MgZnO2 in P-4m2, at 20 GPa by hybrid DFT (HSE06) → calculated E_gap 4.12 eV [observed: Mg0.5Zn0.5O (alloy): band gap 4.5 eV (film, metastable solid solution)]
RbBr3 in P-1 by evGW0@r2SCAN → calculated E_gap 4.28 eV
Mg2STe in P3m1, +1.5% biaxial strain in the (0001) plane by DFT (r2SCAN) → calculated Eg^dir 2.198 eV
Ge in I4/mmm by rSCAN → DOS near EF (about ±0.2 eV) 0.441 states/eV per atom, Fermi-surface average of vF 16.56 10⁵ m/s